Computed values

We ran r²SCAN on KCdP (P-6m2) and found that its atomic volume is 28.2 Å^3/atom.
When Ca₂GeAl (Cmcm) is calculated with r2SCAN+D3(BJ)-ATM, the atomic volume is 23.3 Å^3/atom.
We ran r2SCAN+D3(BJ) on HfTeSe (C2/m) (+1.5% (100) biaxial strain) and found that its atomic volume is 28.9 Å^3/atom.
We ran r²SCAN on KCuAgBiCl₆ (R3) and found that its atomic volume is 29.3 Å^3/atom.